DFT results

compound  case  method  remark  result
bilayer of H-WSTe (Te-W-S from the bottom) on H-WSTe (S-W-Te from the bottom) in AbA CbC stacking  sites labeled bottom to top, uppercase for anions and lowercase for cations  LDA  not checked against measurements  E − E(AbA BaB) 67.17 meV per unit cell; vdW gap d_vdW (atomic plane to atomic plane) 3.816 Å; in-plane rigid-layer mode frequency 1.5 cm⁻¹; interlayer breathing mode frequency in the rigid-layer approximation 19.9 cm⁻¹
a bilayer of H-MoSTe (Te-Mo-S from the bottom) on H-MoSTe (S-Mo-Te from the bottom) midway between AbA BaB and AbA CbC stacking  sites lettered from the bottom, anions in capitals  HSE06-D3(BJ) on r2SCAN+rVV10 geometries  not checked against measurements; sensitive to the layer spacing, which this method didn't relax  E − E(AbA BaB) 70.80 meV per unit cell